First-principles data

Within HSE06 hybrid DFT, RhPt5 (Cmmm) is found to have a Debye characteristic temperature from elastic data of 139.8 K.
Sc2TiSe4 (Cmmm) was studied in DFT (PBEsol), where its net spin moment equals 0.1 Bohr magnetons per atom.
InAl7N5As3 (Pm) was studied in r2SCAN+D3(BJ), where its formation energy equals -0.7 eV/atom.
Zr4AgGa (I422) (uniaxial ε_[100] = -2.4%, ε_⊥ = 0) was studied in HSE06 hybrid DFT, where its calculated band-gap energy equals 0.0 eV.
VPd2Pt (P4/mmm) was studied in RPA@PBEsol (remark: doubtful: it includes the strain energy of another functional's geometry), where its mixing energy relative to VPt3 and VPd3 in the Pm-3m structure equals -1.953 meV/atom.
Mo2IrRh (I4/mmm) was studied in DFT (PBEsol), where its bulk modulus equals 319 GPa.
Sc2GeO5 (Cmc21) was studied in DFT (PBEsol), where its electron effective mass equals 0.65 mₑ.
Pb2Sn2MgTe5 (R3m) was studied in r2SCAN+SOC, where its formation energy equals -0.4 eV/atom.
Within RPA@r2SCAN, TiN (P63/mmc) (B4-type starting model) is found to have an E − E_rocksalt of 181.3 meV/atom.
Within r2SCAN-L, Nb2TaIr (P42/mmc) is found to have a mean atomic volume of 17 Å3/atom.
Within HSE06 hybrid DFT, CuRh2Pt (I4/mmm) (remark: doubtful: it includes the strain energy of another functional's geometry) is found to have a formation energy of 0.0 eV/atom.
ZnGa2SnO6 (P-3m1) was studied in HISS, where its calculated band-gap energy equals 2.1 eV.
Within HSE06+BSE, Cs2BaCl2Br2 (I4/mmm) is found to have a lowest direct exciton binding energy of 1.169 eV, a lowest dipole-allowed exciton energy of 4.243 eV and a n at 589 nm including e–h interaction of 1.748.
ZnSnO3 (R32) was studied in r2SCAN meta-GGA, where its lowest optical phonon frequency at Γ (imaginary shown as negative) equals 96.09 cm-1, its mean phonon thermal conductivity κ_ph at a temperature of 300 K equals 6.540 W/m-K, its κ_L (⊥ c, 300 K) equals 6.131 W/m-K, its c-axis κ_lat at room temperature equals 7.359 W/m-K and its orientation-averaged phonon thermal conductivity at room temperature for isotopically pure material equals 6.615 W/m-K.
Within DFT-LDA, Tl2PtIBr5 (I4mm) is found to have a formation energy of -0.8 eV/atom.
Cs4Pt2S2TeSe (Cm) was studied in DFT (PBEsol) (remark: without LO-TO splitting), where its highest-frequency Γ mode without LO–TO splitting equals 310 cm-1.